Computed values

Na3LiS4 (space group No. 21) by DFT (r2SCAN) => enthalpy of mixing ΔH_mix from the I4/mmm end members LiS and NaS 12.41 meV atom⁻¹